DFT results

Ni(CH3CH(CH3)NCHCHNC(CH3)CH3) adsorbed on Ni/Si-terminated NiSi(010) (axes b < a < c) was studied in rev-vdW-DF2, where its net Bader charge on the adsorbate equals -2.05 e, its work function change on adsorption (one adsorbate per 1.73 nm²) equals -0.79 eV and its highest harmonic wavenumber of the adsorbate equals 3095 cm-1.
An O atom (bonded to 1 In and 2 Ga; 2.08 Å from the defect) at an O vacancy holding two H (charge +2; as one H on metal and a hydroxyl; the missing O was bonded to 2 In and 1 Ga; nearest metals Ga at 1.8 Å, In at 2.3 Å, In at 2.9 Å, In at 3.7 Å and Ga at 3.7 Å) in a-InGaO (In:Ga = 1:1) was studied in HSE06 on r2SCAN geometries (remark: such values missed their lab check; a learned potential made the glass; the sign means little, as η is near 1), where its quadrupole coupling C_Q of ¹⁷O equals 3.67 MHz.
Within transition-state theory on rev-vdW-DF2//r2SCAN+rVV10, the reaction I* + H* → HI(g) (recombinative desorption) at the two atoms of one dimer (Ge-I and Ge-H) on (2×1)-reconstructed Si(001) slab with the remaining surface sites capped by Cl atoms (A$_{cell}$ = 2.36 nm²) (remark: r2SCAN+rVV10 missed its lab check on barriers; the products lie above the transition state) is found to have a log10 of the rate constant of crossing the barrier in s⁻¹ (400 °C) of 2.9, a log10 of the rate constant of crossing the barrier in s⁻¹ (600 °C) of 5.3, a log10 of the rate constant of crossing the barrier in s⁻¹ (800 °C) of 6.8 and a log10 of the rate constant of crossing the barrier in s⁻¹ (1000 °C) of 7.9.
S on O's site next to Y on Hf's site in monoclinic HfO2 [P21/c] (charge -1, on the O site with 3 Hf at 2.04 to 2.14 Å, atom: S with 4 Hf at 2.38 to 3.17 Å, 8 O at 2.66 to 2.99 Å and 1 Y at 2.67 Å, part of the defect) was studied in PBEsol ΔSCF on r2SCAN geometries (remark: such values missed their lab check, which had only other elements), where its core-level S 2p binding-energy shift (relative to S on O's site at charge 0) equals -0.31 eV.
The reaction Hf(OCH3)2* + F* + Si(CH3)3(OCH3)(g) → Hf(OCH3)3* + SiF(CH3)3(g) at a top Hf atom (originally bonded to 6 F) on glassy HfF$_4$ (1.39 nm² slab cell) was studied in rev-vdW-DF2//r2SCAN+rVV10 (remark: not checked against measurements; one site of one small amorphous model), where its reaction energy of the ligand's uptake equals -0.24 eV.
An O atom (bonded to 2 In and 2 Ga; 2.81 Å from the defect) at an O vacancy with one H 2.1 Å away (charge -1; as H on metal; the missing O was bonded to 1 In and 2 Ga; the metals nearest to the vacant site are Ga at 1.6 Å, Ga at 1.6 Å, In at 2.3 Å, Ga at 3.5 Å and Ga at 3.8 Å) in a-InGaZnO (In:Ga:Zn = 2:3:1) was studied in r2SCAN (remark: not checked against measurements; a learned potential made the glass; metals trap two of the electrons, and in HSE06 such forms are almost never as stable as charge +1; without the cell's charged background, about 0.2 eV higher per unit of positive charge; with the core hole its sign may differ), where its initial-state O 1s binding-energy shift (relative to its element's mean in the defect-free film) equals -0.12 eV and its initial-state O 1s binding-energy shift (relative to the same atom without the defect) equals 0.02 eV.
BAs (F-43m) with Si on 1.56% of the As sites (5.7×10²⁰ cm⁻³) (periodic array of neutral dopants, at the undoped r2SCAN lattice) was studied in r2SCAN (remark: the same calculation in HSE06 missed its lab check), where its change from spin-orbit coupling in the optical effective mass (undoped host with as many holes in rigid bands) equals 14 %.
Within harmonic transition-state theory on optB88-vdW//rev-vdW-DF2, the reaction Rh(EtCp)(cod)* → Rh(cod)* + (EtCp)* on Rh(211) precovered with 11.2 H per nm² (1.78 nm² cell, cod: 1,5-cyclooctadiene) (remark: the same calculation in rev-vdW-DF2 missed its lab check on clean surfaces' barriers; may be too fast, as any rise to the separated fragments isn't counted) is found to have a log10 of the reaction probability per collision from the gas (300 °C, if the layer doesn't block it) of 0.0.
Within r2SCAN on HSE06 geometries, Al-site Hg (HgAl) in aluminum nitride (AlN) (charge 0, spin 1/2, about C3v symmetry, nucleus: Al with 4 N at 1.87 to 1.89 Å, 1.89 Å from the atom with the most spin, mean of 3 alike) is found to have a quadrupole coupling eQVzz/h of ²⁷Al of 4.36 MHz and a net spin on the atom (in its Voronoi cell) of -0.003 electrons.
Within finite-field PBEsol, those unreacted O-H bonds that were held in place (16 per cell) around the step O-H* + O-Hf(OH)3* → (O)2Hf(OH)2* + H2O (earlier: HfCl4 binds at O-H and loses Cl as HCl, then H2O replaces the grafted group's Cl with OH, releasing HCl (three times)) on (0001)-oriented α-Al$_2$O$_3$ with a hydroxylated surface (15.3 bridging OH sites/nm²) (1.4 nm² per periodic cell) (remark: not checked against measurements; the product may have lower forms; each bond is taken as a local mode) is found to have a summed infrared intensity of their stretches (after the step, field normal to the surface) of 104 km/mol.
Within r2SCAN+rVV10, a shorted capacitor of polar (Pca21) ZrO2 (001) between Mo(110) electrodes (8 cation planes thick, bcc Mo strained to fit the film, abrupt single-domain model, polarization counted from cubic fluorite, with 1/2 N added for each outermost cation at its top interface, polarized toward the top interface) (remark: not checked against measurements) is found to have a shift of the top interface's electron barrier from the stoichiometric interface's of -0.56 eV.
Ga on Mg's site next to a vacancy of Mg in MgO [Fm-3m] (charge +2, spin 3/2, about C2v symmetry, nucleus: O with 6 Mg at 2.07 to 2.16 Å, 2.93 Å from the atom with the most spin, mean of 4 alike) was studied in r2SCAN on HSE06 geometries, where its quadrupole coupling eQVzz/h of ¹⁷O equals -0.85 MHz and its net spin on the atom (in its Voronoi cell) equals 0.042 electrons.
W on Hf's site next to Y on Zr's site in HfZrO4 [Pc] (an ordered alloy, in its lowest form at each charge) was studied in DD-r2SCAN (remark: the supercell may bias an open shell's anisotropy; not checked against measurements), where its lowest principal value of the elastic dipole (positive if it expands the crystal) (charge 0) equals 1.2 eV, its middle principal value of the elastic dipole (positive if it expands the crystal) (charge 0) equals 2.6 eV and its highest principal value of the elastic dipole (positive if it expands the crystal) (charge 0) equals 6.1 eV.
silicon diffusing along a symmetric Σ3 (111)[1-10] tilt boundary in FCC aluminum was studied in PBEsol (remark: the same calculation in r2SCAN missed its lab check), where its activation energy including any defect formation (along [1-10]) equals 1.19 eV, its activation energy including any defect formation (along [11-2]) equals 1.19 eV, its activation energy in the easiest direction minus the bulk's equals -0.09 eV and its activation energy in the easiest direction minus the bulk's, plus the segregation energy equals -0.11 eV.
Within r2SCAN, an In atom (bonded to 6 O at 2.09 to 2.40 Å) (the lower in coupling of 2 such) in amorphous In-Ga-Zn oxide (In:Ga:Zn = 10:1:1) (defect-free, quenched sample 6) (remark: such values missed their lab check, which had only other elements; a learned potential made the glass) is found to have a quadrupole coupling C_Q of ¹¹⁵In of -143 MHz and a field-gradient asymmetry η of 0.57.
SiF overlayer on Ti$_5$Si$_3$(0001) with both Si and Ti exposed (slab cell with a surface area of 1.44 nm²) was studied in RPBE//rev-vdW-DF2 (remark: not checked against measurements; the program warned about an electronic state), where its mean formation energy per adsorbate (0.7 per nm², against HF(g), SiH4(g) and H2(g)) equals -1.31 eV, its mean formation energy per adsorbate (4.2 per nm², against HF(g), SiH4(g) and H2(g)) equals -1.55 eV, its mean formation energy per adsorbate (5.6 per nm², against HF(g), SiH4(g) and H2(g)) equals -1.43 eV, its mean formation energy per adsorbate (6.3 per nm², against HF(g), SiH4(g) and H2(g)) equals -1.37 eV and its mean formation energy per adsorbate (8.3 per nm², against HF(g), SiH4(g) and H2(g)) equals -1.10 eV.
Within rev-vdW-DF2, the band of the Si-N stretch of NH2 bonded to Si (mixed with the motion of the slab's own bonds; the higher in wavenumber of 2 such; 2 modes per cell) at the reacting site after the step N-H* + SiMe3(NMe2) → N-SiMe3* + HNMe2 on amorphous Si$_3$N$_4$ with surface NH$_2$ (4.3 nm⁻²) and NH (4.3 nm⁻²) (1.2 nm² per periodic cell) (remark: such values missed their lab check in r2SCAN+rVV10; one small patch, and a learned potential made the glass; the product may have lower forms) is found to have a harmonic wavenumber (intensity-weighted mean) of 835 cm-1.
a Ga dangling bond with N_3 back-bonding and an added H, near the Si$_3$N$_4$/GaN interface on the polar faces (interface 1 (Si$_3$N$_4$ on Ga-polar GaN(0001)), 0.6 Å into the GaN) was studied in r2SCAN (remark: one site in one model; a lower structure may be missing; a form with H as a separate proton is probably lower; not checked against measurements), where its binding energy (positive if bound) relative to interstitial H 4.9 Å into the GaN (Fermi level at the VBM of GaN) equals -1.65 eV.
Within r2SCAN with HSE06 band edges, Pt at an interstitial site (Pt$_\text{i}$) in α-calcium fluoride (remark: a lower state may be missing; such peaks were too low in GaN) is found to have an emission peak if radiative (electron capture at charge +1) of 2.35 eV.
wet etching of the Si-O bond of Si(OH)$_3$-OAl(OH)$_3$⁻ by H$_3$PO$_4$ (cluster model of a silicate of Al) (3 extra explicit H2O, [etchant] = 1 M, associative alternative to the lowest pathway found) was studied in LC-ωPBE-D3(BJ)/SMD//B3LYP-D4 (remark: this method missed its lab check; the metal has fewer neighbors than in many solids, so may react far more easily than its film; the metal may hold too few waters; forms with a further bridge, which can be much lower, were left out), where its Gibbs energy barrier at 25 °C (largest rise from the reactants or any minimum reached first) equals 74.3 kJ/mol.
Within PBEsol (partly with r2SCAN force constants) + T-matrix, W on Al's site in zinc-blende AlAs [F-43m] (charge +1, 2 unpaired electrons) (remark: not checked against measurements; the defect's scattering is probably a little low; a charged defect's resonance can depend on the cell's size; leaves out scattering by the defect's spin or reorientation) is found to have a lowest resonant phonon-scattering frequency (sharp or broad, from the scattering phase shifts) of 1.9 THz.
Within r2SCAN, the Si dangling bond backed by N_2O, with added H, in the interface region of Si$_2$N$_2$O on a Si(001) substrate (3.4 Å into the a-Si$_2$N$_2$O from interface 2) (remark: one site in one model; a lower structure may be missing; a form with H as a separate proton is probably lower; not checked against measurements) is found to have a binding energy (positive if bound) relative to interstitial H 4.5 Å into the amorphous Si2N2O (Fermi level at the VBM of Si) of -1.04 eV.
Within PBEsol on rescaled r2SCAN geometries, cleavage on the (100) plane of BP [F-43m] (cut between atomic planes 1.13 Å apart, with P outermost on one side and B on the other) (remark: not checked against measurements) is found to have a peak traction (in rigid separation, estimated at r2SCAN's peak opening) of 66.5 GPa.
A Ni–Zn defect pair (Ni$_\text{i}$–Zn$_\text{Si}$) in silicon (Si) (charge 0, spin 1, about C3v symmetry, nucleus: Si with 4 Si at 2.34 to 2.36 Å, 4.92 Å from the atom with the most spin, mean of 3 alike) was studied in HSE06 (remark: the ground state is unsure; the isotropic part lacks core polarization), where its principal ²⁹Si hyperfine value (smallest in size) equals -5.91 MHz, its principal ²⁹Si hyperfine value (middle in size) equals -5.93 MHz and its principal ²⁹Si hyperfine value (largest in size) equals -10.9 MHz.